Simulation summary

- K2Ce2SnSe6 (space group C2/m, no. 12): r2SCAN+rVV10 shifted to the HSE06 gap calculated absorption onset energy minus bandgap 0.13 eV, direct optical absorption onset E_onset at 10 μm⁻¹ 1.71 eV, absorption coefficient at 589 nm from direct transitions 0.18 per μm, maximum theoretical PV efficiency for a 0.5-micrometer-thick absorber (direct absorption only) 25.3 %
- AgCuIn2S4 (space group I-4, no. 82): r2SCAN number of electrons in occupied 5p states per In atom 1.5, number of electrons in occupied 3p states per S atom 4.8, band center ε_3p − E_VBM of occupied S states -3.62 eV